DFT results

Formula; Space group; Functional; Remark; Energy of formation [eV per atom]; experiment
NbCr; Pm-3m, cubic; DFT (LDA); doubtful: it includes the strain energy of another functional's geometry; 0.09; -
SiO2; P6322; DFT-r2SCAN; -; -3.05; SiO2 (alpha quartz, P3121): formation enthalpy = -910.7 kJ/mol (single crystal, 298.15 K)
YCuAl; P-62m; DFT-r2SCAN; -; -0.50; -
MoPtNi2; I-4m2, tetragonal; DFT-r2SCAN; -; -0.17; -
Al2SeS2; Cc, monoclinic; PET-MAD-S 1.6 (machine-learned potential); -; -1.18; -
La2RhSn4; Amm2; vdW-DF3-opt1; doubtful: it includes the strain energy of another functional's geometry; -0.75; -
VGeSb; P4/nmm, tetragonal; DFT-PBEsol; -; -0.24; -
Li2MgTiO4; I-4m2; DFT-HSE06; -; -2.74; -
ScMn4P2; P4_2/mnm, tetragonal; DFT-r2SCAN; -; -0.52; -
Co3Ag3Cu2; R3m, rhombohedral; PET-OMat-S (machine-learned potential); -; 0.24; -
Nb3MoN4; Amm2, orthorhombic; DFT-r2SCAN; -; -1.16; -
Ba2Bi2LiAgS2Se4; Amm2, orthorhombic; PBEsol+D3; doubtful: it includes the strain energy of another functional's geometry; -1.10; -